Formula & Space group & System & Method & Remark & Result \\
\hline
AuCu$_{2}$Zn & I$\bar{4}$m2, no. 119 & (100) surface, thickness t = 9.4 Å & WC & doubtful: it includes the strain energy of another functional's geometry & surface energy per unit area 1.47 J m-2 \\
SrCuNiF6 & C2 & - & LC-ωPBE & doubtful & theoretical widest band gap in the vicinity of the Fermi level 9.780 eV \\
Y$_{3}$NiGa$_{3}$Sn$_{2}$ & P$\bar{6}$2m, no. 189 & - & PBEsol & without LO-TO splitting & ω$_{max}$(Γ) 199 cm^-1 \\
LaY$_{4}$Ag & P4/mmm, no. 123 & (101) surface, thickness t = 10.4 Å & r²SCAN & - & density of electronic states g(E) within roughly 0.2 eV on either side of the Fermi level 1.426 states/eV per atom \\